Computed values

- Na2FeGeCl6 (space group No. 1): r2SCAN+U hole mass mh at 5° off the b-axis 3.5 mₑ, hole eff. mass (5° from [10−1]) 4.4 mₑ, hole eff. mass (4° from [1−11]) 46 mₑ
- RbMnPuS3 (space group Cmcm): r2SCAN+rVV10 mh* along a 0.42 mₑ, mh* (∥ c) 4.3 mₑ, b-axis hole effective mass 25 mₑ
- bismuth palladium oxide Bi4PdO7 (space group No. 12): DFT (r2SCAN) b-axis hole effective mass 1.1 mₑ, effective hole mass along a direction tilted 10° from the c axis 3.1 mₑ, hole effective mass at 10 degrees from the direction perpendicular to the bc plane 7.5 mₑ
- C18H24MgN2O10 (space group P-1): r2SCAN+rVV10 mh* along a 1.2 mₑ, effective hole mass at 14 degrees from the direction perpendicular to the a–c plane 23 mₑ
- C3H3AgN2O3S (space group No. 14): r2SCAN+rVV10 b-axis hole effective mass 7.5 mₑ
- K4Tb3ErSe8 (space group R-3m): r2SCAN+rVV10 mh (∥ ab) 0.50 mₑ, mh* (∥ c) 2.9 mₑ
- Sr2SnSbP (space group No. 11): r2SCAN+rVV10 b-axis hole effective mass 1.2 mₑ, m* of holes at 19° from the normal to (001) 1.3 mₑ, mh* (19° from a) 3.4 mₑ
- LaMgB3O7 (space group Cmme): DFT (r2SCAN) b-axis hole effective mass 2.8 mₑ, mh* along a 4.8 mₑ, mh* (∥ c) 12 mₑ
- strontium hafnium sulfide Sr2Hf3S8 (space group No. 12): r2SCAN+rVV10 effective hole mass along a direction tilted 8° from the c axis 1.2 mₑ, b-axis hole effective mass 1.5 mₑ, hole effective mass at 8 degrees from the direction perpendicular to the bc plane 4.1 mₑ
- cesium protactinium chloride CsPaCl14 (space group No. 1): r2SCAN+rVV10 hole eff. mass (11° from [1−10]) 5.7 mₑ, hole eff. mass (18° from [110]) 6.8 mₑ
- Ag2Cr2TiSe6 (space group P-31m): DFT (r2SCAN) mh (∥ ab) 0.33 mₑ, mh* (∥ c) 0.95 mₑ
- ZnGaAlO4 (space group Imma): DFT (r2SCAN) b-axis hole effective mass 1.4 mₑ, mh* (∥ c) 2.6 mₑ, mh* along a 2.6 mₑ
- Cs3RbTe2O8 (space group No. 164): DFT (r2SCAN) mh (∥ ab) 22 mₑ, mh* (∥ c) 11 mₑ
- rhodium niobium oxide RhNbO4 (space group No. 13): DFT (r2SCAN) hole eff. mass (21° from [101]) 0.87 mₑ, b-axis hole effective mass 1.9 mₑ, hole eff. mass (14° from [10−1]) 8.4 mₑ
- Na2HgPdF8 (space group P2/m): DFT (r2SCAN) b-axis hole effective mass 1.4 mₑ, m*h (∥ [101]) 2.5 mₑ, m*h (∥ [10−1]) 11 mₑ
- sodium lanthanum chromium oxide NaLaCr2O8 (space group No. 119): DFT (r2SCAN) mh (∥ ab) 4.3 mₑ, mh* (∥ c) 9.9 mₑ
- calcium titanium oxide CaTi2O5 (space group No. 5): DFT (r2SCAN) b-axis hole effective mass 2.3 mₑ, effective hole mass along a direction tilted 2° from the c axis 21 mₑ
- vanadium molybdenum oxide V3MoO6 (space group No. 146): r2SCAN+U mh (∥ ab) 3.0 mₑ, mh* (∥ c) 4.1 mₑ
- Fe2OBr2 (space group No. 70): r2SCAN+U mh* (∥ c) 0.88 mₑ, b-axis hole effective mass 2.7 mₑ, mh* along a 3.5 mₑ
- Ag3SF (space group No. 146): DFT (r2SCAN) mh (∥ ab) 1.6 mₑ, mh* (∥ c) 1.0 mₑ
- zinc beryllium telluride ZnBeTe2 (space group No. 156): r2SCAN+rVV10 mh (∥ ab) 0.55 mₑ, mh* (∥ c) 1.1 mₑ
- NaV3(SO4)2(OH)6 (space group R-3m): r2SCAN+U mh (∥ ab) 5.5 mₑ
- gallium chromium sulfide Ga2CrS4 (space group No. 2): r2SCAN+rVV10 hole effective mass at 22 degrees from the direction perpendicular to the bc plane 1.6 mₑ, hole mass mh at 25° off the b-axis 5.8 mₑ, m* of holes at 17° from the normal to (001) 8.5 mₑ
- calcium cobalt scandium oxide Ca6Co3ScO12 (space group No. 5): r2SCAN+U effective hole mass along a direction tilted 5° from the c axis 6.7 mₑ, hole effective mass at 5 degrees from the direction perpendicular to the bc plane 14 mₑ, b-axis hole effective mass 41 mₑ
- thallium yttrium zinc selenide TlYZnSe3 (space group No. 63): r2SCAN+rVV10 mh* along a 0.69 mₑ, b-axis hole effective mass 0.73 mₑ, mh* (∥ c) 0.92 mₑ
- thallium gold uranium sulfide TlAuUS3 (space group No. 63): r2SCAN+rVV10 mh* (∥ c) 5.7 mₑ, b-axis hole effective mass 6.0 mₑ, mh* along a 6.3 mₑ
- NaPuO(AsO4) (space group No. 15): DFT (r2SCAN) mh* (∥ c) 1.9 mₑ
- C7H6CdN4S2 (space group P21/c): r2SCAN+rVV10 hole eff. mass (23° from [101]) 8.6 mₑ, hole effective mass perpendicular to that direction 13 mₑ
- NaSc2F7 (space group Cmmm): DFT (r2SCAN) mh* along a 1.8 mₑ, b-axis hole effective mass 26 mₑ
- C8H8Cl2N2 (space group No. 14): r2SCAN+rVV10 mh* (2° from a) 4.7 mₑ, b-axis hole effective mass 22 mₑ
- strontium iron niobium oxide Sr4FeNbO8 (space group No. 65): r2SCAN+U mh* along a 6.0 mₑ, mh* (∥ c) 14 mₑ, b-axis hole effective mass 22 mₑ
- rubidium calcium fluoride Rb4Ca3F10 (space group No. 139): DFT (r2SCAN) mh (∥ ab) 11 mₑ